Simulation summary

[PBEsol] (010)-oriented monoclinic barium orthosilicate surface in No. 11, 5.7-Å-thick slab: theoretical smallest direct gap = 3.337 eV
[HSE12] MgPbSe2 in C2/m, (100) surface, 4.0 Å film: theoretical smallest direct gap = 3.326 eV
[HSE06] (11-20)-oriented rhombohedral CuGeAsSe surface in No. 160, 7.9-Å-thick slab: theoretical smallest direct gap = 1.194 eV
[HSE06] MgCd3S3Se in P3m1, (11-20) surface, 10.4 Å film: theoretical smallest direct gap = 2.699 eV
[HSE06] (100)-oriented orthorhombic CuLaS2 surface in No. 62, 14.3-Å-thick slab: theoretical smallest direct gap = 2.838 eV
[r²SCAN] (110)-oriented tetragonal RbCl2F surface in No. 123, 14.0-Å-thick slab: theoretical smallest direct gap = 2.792 eV
[optB86b-vdW] monoclinic PtSnO4 in No. 12, two-dimensional (2D) nanosheet, 2L: theoretical smallest direct gap = 2.120 eV
[PBEsol] tetragonal zinc(II) oxide in No. 87: theoretical smallest direct gap = 1.075 eV; vs experiment: ZnO (adamantine, P63mc): band gap = 3.3 eV (300 K)